DFT results

Calculations on NaLuCu2P2 in P-3m1, no. 164 with r²SCAN yield a states at the Fermi level per eV per atom of its element (Lu 5d) of 0.27, a states at the Fermi level per eV per atom of its element (Lu 4f) of 0.001, a states at the Fermi level per eV per atom of its element (Cu 3d) of 0.041 and a states at the Fermi level per eV per atom of its element (P 3p) of 0.094.
With r²SCAN, we obtain for SrPt2CuGa in I-4m2, no. 119 a states at the Fermi level per eV per atom of its element (Sr 4d) of 0.33, a states at the Fermi level per eV per atom of its element (Pt 5d) of 0.30, a states at the Fermi level per eV per atom of its element (Cu 3d) of 0.13, a states at the Fermi level per eV per atom of its element (Ga 4s) of 0.077 and a states at the Fermi level per eV per atom of its element (Ga 4p) of 0.48.
With r²SCAN, we obtain for CaLa4Ir2 in Ima2 a states at the Fermi level per eV per atom of its element (Ca 3d) of 0.47, a states at the Fermi level per eV per atom of its element (La 5d) of 0.99, a states at the Fermi level per eV per atom of its element (La 4f) of 0.092 and a states at the Fermi level per eV per atom of its element (Ir 5d) of 0.19.
Calculations on BaSrIn6 in P-6m2, no. 187 with r²SCAN yield a states at the Fermi level per eV per atom of its element (Ba 5d) of 0.61, a states at the Fermi level per eV per atom of its element (Sr 4d) of 0.55, a states at the Fermi level per eV per atom of its element (In 5s) of 0.049 and a states at the Fermi level per eV per atom of its element (In 5p) of 0.42.
With r²SCAN+rVV10, we obtain for Rb3Pu2HfS6 in C2/m, no. 12 a states at the Fermi level per eV per atom of its element (Pu 6d) of 0.29, a states at the Fermi level per eV per atom of its element (Pu 5f) of 2.16, a states at the Fermi level per eV per atom of its element (Hf 5d) of 0.66 and a states at the Fermi level per eV per atom of its element (S 3p) of 0.038.
Calculations on MgZr3P4 in P2/c, no. 13 with r²SCAN yield a states at the Fermi level per eV per atom of its element (Zr 4d) of 0.72 and a states at the Fermi level per eV per atom of its element (P 3p) of 0.12.
With r²SCAN, we obtain for Y2Pt5Cu5 in Pmmm, no. 47 a states at the Fermi level per eV per atom of its element (Y 4d) of 0.34, a states at the Fermi level per eV per atom of its element (Pt 5d) of 0.25 and a states at the Fermi level per eV per atom of its element (Cu 3d) of 0.11.
With r²SCAN, we obtain for Ca8Mg2Sn in Immm, no. 71 a states at the Fermi level per eV per atom of its element (Ca 3d) of 0.55, a states at the Fermi level per eV per atom of its element (Sn 5s) of 0.004 and a states at the Fermi level per eV per atom of its element (Sn 5p) of 0.16.
Calculations on MgRhAl2 in Cmcm, no. 63 with r²SCAN yield a states at the Fermi level per eV per atom of its element (Rh 4d) of 0.34 and a states at the Fermi level per eV per atom of its element (Al 3p) of 0.43.
With r²SCAN, we obtain for Pd8Zn2S in Immm, no. 71 a states at the Fermi level per eV per atom of its element (Pd 4d) of 0.32, a states at the Fermi level per eV per atom of its element (Zn 3d) of 0.007 and a states at the Fermi level per eV per atom of its element (S 3p) of 0.54.
Calculations on ZrNbSb in Pnma with r²SCAN yield a states at the Fermi level per eV per atom of its element (Zr 4d) of 0.63, a states at the Fermi level per eV per atom of its element (Nb 4d) of 0.57, a states at the Fermi level per eV per atom of its element (Sb 5s) of 0.009 and a states at the Fermi level per eV per atom of its element (Sb 5p) of 0.079.
With r²SCAN, we obtain for Ir3InGa2 in P4/mmm, no. 123 a states at the Fermi level per eV per atom of its element (Ir 5d) of 0.39, a states at the Fermi level per eV per atom of its element (In 5s) of 0.025, a states at the Fermi level per eV per atom of its element (In 5p) of 0.11, a states at the Fermi level per eV per atom of its element (Ga 4s) of 0.025 and a states at the Fermi level per eV per atom of its element (Ga 4p) of 0.090.
Calculations on NiPd3 in I4/mmm, no. 139 with r²SCAN yield a states at the Fermi level per eV per atom of its element (Ni 3d) of 1.51 and a states at the Fermi level per eV per atom of its element (Pd 4d) of 0.82.
With r²SCAN, we obtain for Ta2MnCo3 in R-3m, no. 166 a states at the Fermi level per eV per atom of its element (Ta 5d) of 0.77, a states at the Fermi level per eV per atom of its element (Mn 3d) of 0.50 and a states at the Fermi level per eV per atom of its element (Co 3d) of 1.27.
With r²SCAN, we obtain for Ti2Cr3Co in R-3m a states at the Fermi level per eV per atom of its element (Ti 3d) of 0.69, a states at the Fermi level per eV per atom of its element (Cr 3d) of 0.76 and a states at the Fermi level per eV per atom of its element (Co 3d) of 0.66.
Calculations on RbAu4In6 in P-6m2 with r²SCAN yield a states at the Fermi level per eV per atom of its element (Au 5d) of 0.073, a states at the Fermi level per eV per atom of its element (In 5s) of 0.11 and a states at the Fermi level per eV per atom of its element (In 5p) of 0.34.
Calculations on FrPbSb in C2/m with r²SCAN+rVV10 yield a states at the Fermi level per eV per atom of its element (Pb 6s) of 0.034, a states at the Fermi level per eV per atom of its element (Pb 6p) of 0.084, a states at the Fermi level per eV per atom of its element (Sb 5s) of 0.005 and a states at the Fermi level per eV per atom of its element (Sb 5p) of 0.21.
With r²SCAN+rVV10, we obtain for Pb2As2Po5 in P-3m1, no. 164 a states at the Fermi level per eV per atom of its element (Pb 6s) of 0.002, a states at the Fermi level per eV per atom of its element (Pb 6p) of 0.001, a states at the Fermi level per eV per atom of its element (As 4s) of 0.00, a states at the Fermi level per eV per atom of its element (As 4p) of 0.002 and a states at the Fermi level per eV per atom of its element (Po 6p) of 0.006.
With r²SCAN, we obtain for Sc5Ni4Pd in P4/mmm a states at the Fermi level per eV per atom of its element (Sc 3d) of 0.55, a states at the Fermi level per eV per atom of its element (Ni 3d) of 0.46 and a states at the Fermi level per eV per atom of its element (Pd 4d) of 0.16.
Calculations on Te in C2/m with r²SCAN+rVV10 yield a states at the Fermi level per eV per atom of its element (Te 5s) of 0.009 and a states at the Fermi level per eV per atom of its element (Te 5p) of 0.15.
Calculations on BaRh4B in P6/mmm, no. 191 with r²SCAN yield a states at the Fermi level per eV per atom of its element (Ba 5d) of 0.22, a states at the Fermi level per eV per atom of its element (Rh 4d) of 1.07 and a states at the Fermi level per eV per atom of its element (B 2p) of 0.19.
With r²SCAN, we obtain for TiW4Cr in C2/m, no. 12 a states at the Fermi level per eV per atom of its element (Ti 3d) of 0.61, a states at the Fermi level per eV per atom of its element (W 5d) of 0.31 and a states at the Fermi level per eV per atom of its element (Cr 3d) of 0.60.
Calculations on nevskite (bismuth monoselenide) with r²SCAN+rVV10 yield a states at the Fermi level per eV per atom of its element (Bi 6s) of 0.001, a states at the Fermi level per eV per atom of its element (Bi 6p) of 0.096 and a states at the Fermi level per eV per atom of its element (Se 4p) of 0.009.
With r²SCAN, we obtain for HfPdGa in P-62m a states at the Fermi level per eV per atom of its element (Hf 5d) of 0.42, a states at the Fermi level per eV per atom of its element (Pd 4d) of 0.12, a states at the Fermi level per eV per atom of its element (Ga 4s) of 0.020 and a states at the Fermi level per eV per atom of its element (Ga 4p) of 0.12.